211 MAX phase vanadium aluminum carbide by DFT (r2SCAN) -> density of states at the Fermi energy 0.59 per eV per atom
La5CO4 [Immm] by DFT (r2SCAN) -> density of states at the Fermi energy 0.34 per eV per atom
Hf4Ti2In3N3 [C2/c] by DFT (r2SCAN) -> density of states at the Fermi energy 0.42 per eV per atom
GdGa [Cmcm] by DFT (r2SCAN) -> density of states at the Fermi energy 0.65 per eV per atom
AgZn2Ga8 [P-1] by DFT (r2SCAN) -> density of states at the Fermi energy 0.31 per eV per atom
CaNiGe2 [Immm] by DFT (r2SCAN) -> density of states at the Fermi energy 0.34 per eV per atom
LaY2Ni3In3 [Amm2] by DFT (r2SCAN) -> density of states at the Fermi energy 0.73 per eV per atom
Ca3Pd4Sn4 [I-43m] by DFT (r2SCAN) -> density of states at the Fermi energy 0.51 per eV per atom
CaZnGa2 [Cmcm] by DFT (r2SCAN) -> density of states at the Fermi energy 0.32 per eV per atom
NbPt6Ag [P4/mmm] by DFT (r2SCAN) -> density of states at the Fermi energy 0.77 per eV per atom
Ni12Pd2Ge7 [P-6] by DFT (r2SCAN) -> density of states at the Fermi energy 0.33 per eV per atom
Nb2Ni9Al [P4/mmm] by DFT (r2SCAN) -> density of states at the Fermi energy 0.69 per eV per atom
CaAuZn2Sn [I4mm] by DFT (r2SCAN) -> density of states at the Fermi energy 0.38 per eV per atom
Ca2CoRu3Ge4 [P-4m2] by DFT (r2SCAN) -> density of states at the Fermi energy 0.57 per eV per atom
Ba2RhIrZn6 [R-3m] by DFT (r2SCAN) -> density of states at the Fermi energy 0.47 per eV per atom
MgPtZn [Amm2] by DFT (r2SCAN) -> density of states at the Fermi energy 0.24 per eV per atom